r²SCAN+rVV10 gives the band of the bend of OH bonded to two Al (the 3rd highest in wavenumber of 3 such; 2 modes per cell) at the reacting site before the step O-H* + O-HfCl3* → (O)2HfCl2* + HCl (earlier: HfCl4 binds at O-H and loses Cl as HCl) on hydroxylated α-Al2O3(0001) (15.3 bridging OH/nm²) (1.4 nm² cell) (remark: such values missed their lab check in r2SCAN+rVV10; less sure, as it couples to atoms that were held) an ω_harm (intensity-weighted mean) of 789 cm-1. HSE06 on r²SCAN+rVV10 geometries predicts that HfO2 + 3.12 at.% Mg (cation basis), orthorhombic Pbca, antipolar, with 1.56% of O sites empty to balance the dopant charge (clamped to the polar phase's (001) plane at -1% biaxial strain, in its own lowest orientation, one quasi-random Hf31MgO63 cell) (remark: not checked against measurements) has a calculated VBM–CBM gap (counting any defect levels) of 5.47 eV. r²SCAN-D4//PBE0-D3(BJ) gives the gas-phase reaction iPr-dad → CH3CH(CH3)NCHCHNCHCH3 + CH3 (iPr-dad: 1,4-diisopropyl-1,4-diazabutadiene) a ΔH_298K of reaction of 246.6 kJ mol⁻¹. r²SCAN+rVV10 predicts that the band of the Si-H stretch of SiH bonded to three Si (one mode per cell) at the reacting site after the step SiH2Cl2(g) → SiHCl2* + H* (at two bonded surface atoms (bare Ge and bare Ge)) on Si(110) covered with hydrogen except at the reacting site (1.3 nm² cell) (remark: the product may have lower forms) has an ω_harm of 2168 cm-1, a Morse estimate of the anharmonic vibrational wave number of 2090 cm-1 and a harmonic frequency of the deuterated isotopologue (D replacing H) of 1559 cm-1. r²SCAN with semicore states predicts that an O atom (bonded to 4 In at 2.10 to 2.38 Å) in amorphous In-Ga-Zn oxide (In:Ga:Zn = 2:1:1) (defect-free, quenched sample 1) (remark: such values missed their lab check; a learned potential made the glass; the sign means little, as η is near 1) has a ¹⁷O NMR quadrupolar coupling parameter C_Q of -1.44 MHz. rev-vdW-DF2 on r²SCAN+rVV10 geometries predicts that one He atom in non-crystalline SiC hydrogenated to 42 at.% H (cell formula Si40C44H60) (remark: not checked against measurements; the glass is a bond-switching model) has a solution energy at the most stable site (relative to the free gas, negative if bound, median of 5 cells) of -0.02 eV. r²SCAN+rVV10 gives the reaction Mo(CO)6 → Mo(CO)5* + CO* at a full inhibitor layer of butanoic acid (bound by nPrCOOH → C4H7O* + O* + ½ H2; 3.9 per nm²), less one molecule per cell, on bare (110) face of molybdenum (1.54 nm² cell) (remark: not checked against measurements; a higher saddle may lie on the way; from a constrained structure, not a true saddle) a ΔETS (vs. separated reactants) of -0.96 eV and a shift of the transition-state energy by the inhibitor, inhibited less uninhibited surface, each at its best site of 4.35 eV. DFT-LDA gives Pca2₁ HfO2 with Zr on 25% of cation sites, the dopants filling neighbouring cation planes one after another along b (stress-free, Hf24Zr8O64 cell) a lattice constant a of 5.190 Å, a lattice constant b of 4.987 Å and a lattice constant c of 5.005 Å. r²SCAN predicts that an O atom (bonded to 3 In and 1 Zn; 2.72 Å from the defect) at an O vacancy (charge +2; the missing O was bonded to 1 In and 3 Zn; nearest metals Zn at 2.2 Å, In at 2.3 Å, Zn at 2.5 Å, Zn at 2.5 Å and Zn at 3.4 Å) in a-InGaZnO (In:Ga:Zn = 3:1:2) (remark: such values missed their lab check; a learned potential made the glass) has a ¹⁷O NMR quadrupolar coupling parameter C_Q of -4.24 MHz and a quadrupole asymmetry parameter η of 0.59. GGA-PBEsol predicts that rutile TiO2 with 1 Al for Ti and 1 interstitial H in 8 formula units (lowest arrangement found, (101) film clamped to the lattice of MoO2, space group P1, the ideal rutile cell's axes) (remark: not checked against measurements; for one orientation of the dopants; the cell is polar, so this may be a frozen ferroelectric's response; undoped rutile TiO2 comes out much too soft; includes local shifts around the defects) has an ionic polarization calculated from formal charges of 23.6 μC/cm2. r²SCAN+rVV10//rev-vdW-DF2 predicts that Ru(CH2CHCH2)* dissociation to Ru(CH2CHCH)* + H* at the (0001) surface of ruthenium (remark: this method puts whole depositions too far uphill) has a reaction energy at infinite separation of the adsorbed species of -0.36 eV. r²SCAN ΔSCF on r²SCAN+rVV10 geometries gives a C atom (in C2H5; bonded to 2 H and C, and to 3 W of the surface) of reacted GaEt3 (split into C4H10Ga (on W) and C2H5 (on W)) on adsorbate-free W (110) facet (coverage 0.88 per nm²) (remark: its lab check passed, but had no case like this; other products may be lower) a C 1s core-level binding energy (CLBE, Fermi-level reference, aligned to one measured peak) of 284.99 eV. harmonic transition-state theory on optB88-vdW//rev-vdW-DF2 predicts that *AlH3F → *AlH2F + *H on Al3Ta(110) (Al-terminated) (remark: the same calculation in rev-vdW-DF2 missed its lab check on barriers; only an estimate, as no saddle converged) has a log10 of the forward rate coefficient in s⁻¹ at 200 °C of 12.9, a log10 of the forward rate coefficient in s⁻¹ at 300 °C of 13.1, a log10 of the forward rate coefficient in s⁻¹ at 400 °C of 13.1 and a log10 of the reverse rate coefficient in s⁻¹ per surface site at 300 °C, for unit coverages of the reacting species of 13.0. r²SCAN predicts that an O vacancy defect near the interface of an amorphous Al2O3 film with a β-Ga2O3(-201) substrate (3.4 Å into the amorphous Al2O3 from interface 2, at a site bonded to 3 Al) (remark: one site in one model; one charge is only metastable; a nearby site is lower; a lower state of another sort isn't counted; a lower structure may be missing; the same calculation in HSE06 missed its lab check) has an ε(+2/+1) − E_VBM(β-Ga2O3) of 3.70 eV and an ε(+2/0) − E_VBM(β-Ga2O3) of 3.29 eV. RPBE//rev-vdW-DF2 predicts that the dissociation of adsorbed SiH2CH3 into adsorbed CH3 and SiH2 on the Si-terminated TaSi2(10-12) surface has a transition-state energy relative to the adsorbed reactant of 0.96 eV. HISS predicts that H-decorated O vacancy near the interface of amorphous HfO2 on amorphous InGaZnO4 (0.0 Å into the amorphous HfO2 from interface 1) (remark: one site in one model; includes a wider rearrangement of the stack; a lower structure may be missing; the passivant doesn't stay bonded at the defect; its depth differs with its charge; not checked against measurements) has an E_bind of H (isolated-atom reference, positive = stable against loss of the atom), EF at the amorphous InGaZnO4 VBM of 6.33 eV and a dissociation energy for release of a free H atom, EF at midgap of a-InGaZnO4 of 4.55 eV. GGA-PBEsol predicts that the L1_2 Al3Sc(111)/F/L1_2 Al3Sc(111) junction with 8.1 F atoms/nm² (listed from the bottom up, close-packed rows parallel, the two leads twinned) (remark: the same calculation in r2SCAN missed its lab check; an idealized interface; a lower structure may exist) has a smallest work of separation among the possible fracture planes of 1.34 J/m2. rev-vdW-DF2 with spin-orbit coupling predicts that a 5-layer stack of WSe2 in AbA CaC AcA CaC AbA stacking (sites lettered from the bottom, anions in capitals) (remark: not checked against measurements) has an average electrostatic potential at the atoms of layer 2 relative to those of layer 1 (layers numbered from the bottom) of 60.1 mV, an average electrostatic potential at the atoms of layer 3 relative to those of layer 2 (layers numbered from the bottom) of 0.5 mV, an average electrostatic potential at the atoms of layer 4 relative to those of layer 3 (layers numbered from the bottom) of -0.5 mV and an average electrostatic potential at the atoms of layer 5 relative to those of layer 4 (layers numbered from the bottom) of -60.1 mV. r²SCAN+rVV10 predicts that ZrO2 in the polar orthorhombic Pca2_1 structure with Y replacing 6.25% and Si replacing 3.12% of the cations, charge-balanced by vacancies on 1.56% of the O sites (stress-free, one quasi-random Zr29Y2SiO63 cell) has a crystal volume per cation-sublattice site of 34.14 Å³ and a mean anion polar displacement (fluorite reference) of 0.243 Å. transition-state theory with Eckart tunneling on ωB97M-V//ωB97X-D3(BJ) gives the abstraction IrH(CO)4(g) + H(g) → Ir(CO)4(g) + H2(g) (remark: not checked against measurements; strong spin-orbit coupling is left out) a log10 of the bimolecular rate constant in cm³/(molecule·s) at 100 °C (high-pressure limit) of -11.3, a log10 of the bimolecular rate constant in cm³/(molecule·s) at 200 °C (high-pressure limit) of -11.1, a log10 of the bimolecular rate constant in cm³/(molecule·s) at 300 °C (high-pressure limit) of -10.9 and a log10 of the bimolecular rate constant in cm³/(molecule·s) at 400 °C (high-pressure limit) of -10.7. ωB97X-D3(BJ) gives gaseous Au(N2) (name: (dinitrogen)gold) a Hirshfeld charge q(Au) of 0.00 e, a Hirshfeld charge on the dinitrogen ligand of 0.00 e, a Hirshfeld Nα − Nβ for the Au atom of 0.97 and a Hirshfeld spin population on the dinitrogen ligand of 0.03. HSE gives Al on Ga's site with added H near the interface of amorphous Al2O3 on amorphous InGa3Zn2O8 (0.3 Å into the amorphous InGa3Zn2O8 from interface 1) (remark: one site in one model; not checked against measurements) an E_bind of H (isolated-atom reference, positive = stable against loss of the atom), EF at the amorphous InGa3Zn2O8 VBM of 5.60 eV, a dissociation energy for release of a free H atom, EF at midgap of a-InGa3Zn2O8 of 4.17 eV and an Eb(H) at EF = EC of a-InGa3Zn2O8 (vs. free H atom, Eb > 0 means bound) of 2.74 eV. r²SCAN gives a hydroxyl's O at interstitial H (charge +1) in InGaZnO4 (amorphous, low density, 5.24 g/cm³) (remark: such values missed their lab check; a learned potential made the glass; some sites aren't minima in HSE06; some sites include a lasting rearrangement of the glass) a ¹⁷O C_Q magnitude (mean of 31 sites) of 6.30 MHz, a min abs(C_Q) of ¹⁷O over 31 sites of 5.01 MHz, a highest absolute value of C_Q(¹⁷O) across 31 sites of 7.56 MHz, a ¹⁷O C_Q magnitude std. dev. (1σ, 31 sites) of 0.70 MHz, an unsigned ¹⁷O QCC (C_Q), avg. of the 5 O(1 Ga, 1 Zn) sites of 6.88 MHz and a size of the quadrupole coupling C_Q of ¹⁷O (mean over the 4 sites where it's bonded to 2 In) of 6.61 MHz. ωB97M-V/SMD//B3LYP-D4 predicts that the cleavage of the W–O bond by aqueous F⁻ in the WO2(OH)-OWO2OH cluster model of WO3 (3 further explicit waters, etchant at 1 mol/L, a path on which the metal first binds the new group) (remark: this method missed its lab check; the metal has fewer neighbors than in many solids, so may react far more easily than its film; the metal may hold too few waters; ωB97M-V's barriers on metals are below measured ones; forms with a further bridge, which can be much lower, were left out) has a Gibbs free energy barrier at 25 °C (largest rise from the reactants or any preceding minimum) of 38.9 kJ mol⁻¹ and a log10 of the Eyring rate constant per bond (s⁻¹) at 25 °C and 1 M etchant of 6.0.